Task: estimate the rev-vdW-DF2 result for Hf1 Nb1 Se2 Te2 (C2/m).
Answer: mean Nb-site bond distance (CN = 6) 2.754 angstrom

Q: What does rev-vdW-DF2 give for Nb1 Pt1 Te4 (P2/m)?
A: The mean Nb-site bond distance (CN = 6) is 2.803 angstrom.

Q: What does rev-vdW-DF2 give for Nb2 S5 Se3 V2 (Pm)?
A: The mean Nb-site bond distance (CN = 6) is 2.511 angstrom.

Q: What does HSE06 hybrid DFT give for Nb1 O6 V1 Zn1 (Cm)?
A: The mean Nb-site bond distance (CN = 6) is 2.013 angstrom.

Q: What does r2SCAN meta-GGA give for BaLaFeNbO6 (Cm)?
A: The mean Nb-site bond distance (CN = 6) is 2.002 angstrom.

Q: What does r2SCAN meta-GGA give for C4 Hf2 Nb1 Sc1 (P2/m)?
A: The mean Nb-site bond distance (CN = 6) is 2.268 angstrom.

Q: What does r2SCAN meta-GGA give for Nb3 O8 Sr2 (C2/m)?
A: The mean Nb-site bond distance (CN = 6) is 2.081 angstrom.

Task: estimate the r2SCAN meta-GGA result for Ca2 La1 Nb1 O6 (P21/c).
Answer: mean Nb-site bond distance (CN = 6) 2.005 angstrom

Q: What does r2SCAN+D3(BJ) give for ordered Ta0.8Nb0.2Se2 (Cm)?
A: The mean Nb-site bond distance (CN = 6) is 2.610 angstrom.

Q: What does rev-vdW-DF2 give for Nb1 Pt2 Se3 Te3 (Cm)?
A: The mean Nb-site bond distance (CN = 6) is 2.754 angstrom.

Task: estimate the r2SCAN+D3(BJ) result for Mo2 Nb1 S3 Se3 (Cm).
Answer: mean Nb-site bond distance (CN = 6) 2.476 angstrom